{"compound": "CaSO₄ (calcium sulfate)", "space_group": "F4̄3m", "method": "r2SCAN", "mean electronic relative permittivity": 1.776, "long-wavelength refractive index (mean over directions)": 1.333, "birefringence (extraordinary less ordinary index)": 0.000, "experiment": "CaSO4 (anhydrite, Cmcm): electronic permittivity 2.5 (polycrystal, optical frequencies), size of the birefringence 0.044 (at 589 nm, gamma minus alpha); CaSO4 (phase not stated): refractive index 1.57 (single crystal, visible light, dry salt)"}
{"compound": "PtS₂ (platinum disulfide)", "space_group": "P6₃mc", "method": "PBE+D3(BJ)", "remark": "doubtful", "mean electronic relative permittivity": 15.81}